First-principles data

[GGA-PBEsol] pyrite-type PdSe2, point defect Mn_{Pd}, 1 of 8 replaced: substitution energy = -0.45 eV
[r²SCAN-L] Fe3PtNi4 [I4/mmm], point defect Ga_{Pt}, 1 of 4 replaced (remark: doubtful: it includes the strain energy of another functional's geometry): substitution energy = -0.04 eV
[MS1] InAl5P4Sb2 [P3m1], point defect Ga_{Al} (site 1 of 5), 1 of 15 replaced (remark: doubtful: it includes the strain energy of another functional's geometry): substitution energy = 0.72 eV
[MACE-MPA-0 (machine-learned potential)] ordered Hg0.25Zn0.75Se0.5Te0.5 [R3m], point defect Cd_{Zn} (site 2 of 3), 1 of 12 replaced: substitution energy = -0.05 eV
[GGA-PBEsol] LiAuP2 [Cc], Cu substituting for Au, 1 in 10: substitution energy = 0.58 eV
[r²SCAN+SOC] RuCu3Al8 [Pm-3m], point defect Pd_{Cu}, 1 of 6 replaced: substitution energy = -1.29 eV
[r²SCAN+SOC] NbS [P3m1], point defect Ag_{Nb}, 1 of 18 replaced (remark: doubtful: it includes the strain energy of another functional's geometry): substitution energy = 1.96 eV
[r²SCAN+rVV10] In4P3Sb [Pmm2], Si substituting for In (next to 2 P and 2 Sb), 1 in 16: substitution energy = 1.36 eV
[r²SCAN+SOC] WNi6Ga [P4/mmm], point defect Si_{Ga}, 1 of 4 replaced: substitution energy = -0.15 eV
[r²SCAN] Sc2CuSi3 [Fmmm], point defect Zn_{Cu}, 1 of 6 replaced: substitution energy = 0.66 eV
[optB88-vdW] Sr2NiWO6 [I4/m], point defect Zn_{Ni}, 1 of 4 replaced (remark: doubtful: it includes the strain energy of another functional's geometry): substitution energy = -1.70 eV
[r²SCAN+D3(BJ)] ordered Cd0.4Hg0.4Zn0.2S [F222], point defect Al_{Hg}, 1 of 6 replaced: substitution energy = -1.44 eV
[MACE-MPA-0 (machine-learned potential)] HfFeAl5 [P4/mmm], Co substituting for Fe, 1 in 4: substitution energy = -0.40 eV
[PET-OMat-S (machine-learned potential)] Mn6IrCo [P-6m2], point defect Zn_{Co}, 1 of 6 replaced: substitution energy = 0.53 eV
[r²SCAN] Ag2HgSnSe2Te2 [Fmm2], point defect Cd_{Hg}, 1 of 4 replaced: substitution energy = -0.83 eV
[r²SCAN+D3(BJ)] HfSe3 [P2_1/m], point defect Ce_{Hf}, 1 of 8 replaced: substitution energy = -0.79 eV
[GGA-PBEsol] A15 Nb3Sn [Pm-3n], As substituting for Nb, 1 in 24: substitution energy = 0.00 eV
[TM] Ba2LaTaO6 [R-3], point defect Se_{O}, 1 of 18 replaced (remark: doubtful: it includes the strain energy of another functional's geometry): substitution energy = 3.49 eV
[r²SCAN] ordered In0.5Al0.5N [Pmm2], point defect Cd_{In} (site 1 of 2), 1 of 12 replaced: substitution energy = 2.24 eV
[r²SCAN] stannite-type Cu2HgSnSe4, point defect Mg_{Cu}, 1 of 8 replaced: substitution energy = -1.54 eV
[r²SCAN] Y10In3Te3 [P-62m], S substituting for Te, 1 in 6: substitution energy = -0.27 eV
[r²SCAN] BaSr2Ag6 [P6/mmm], point defect Zn_{Ag}, 1 of 18 replaced: substitution energy = 0.06 eV
[r²SCAN] rhombohedral bismuth(III) selenide, aluminum replacing bismuth, 1 in 14 (remark: doubtful: it includes the strain energy of another functional's geometry): substitution energy = -0.90 eV
[r²SCAN] La2Au4ZnGa3 [P-4m2], Cd substituting for Ga (5-fold site), 1 in 12 (remark: doubtful): substitution energy = 0.60 eV
[GGA-PBEsol] LaPdGa5 [P4/mmm], point defect Ce_{La}, 1 of 4 replaced: substitution energy = -0.07 eV
[vdW-DF3-opt1] GeAs2Te4 [R-3m], point defect Cu_{Ge}, 1 of 4 replaced: substitution energy = 0.47 eV
[HSE06+D3(BJ)] Hf2TiTe6 [P-3m1], point defect Se_{Te} (site 1 of 3), 1 of 24 replaced: substitution energy = -0.75 eV
[r²SCAN] V3Al2C [P4132], N substituting for C, 1 in 4: substitution energy = -1.39 eV
[r²SCAN] Ge3N4 [P31c], point defect Be_{Ge} (site 2 of 2), 1 of 12 replaced: substitution energy = 1.54 eV
[TM] RuIr3 [I4/mmm], point defect Fe_{Ir} (site 2 of 2), 1 of 24 replaced (remark: doubtful: it includes the strain energy of another functional's geometry): substitution energy = 0.12 eV
[HSE] ordered Ag3In0.5Al0.5 [P4/mmm], point defect Cd_{Ag} (next to 8 Ag, 2 Al and 2 In), 1 of 24 replaced: substitution energy = -0.03 eV
[PET-OMat-S (machine-learned potential)] RbK2Ag3Sb2 [R-3m], point defect Cd_{Ag}, 1 of 12 replaced: substitution energy = 0.28 eV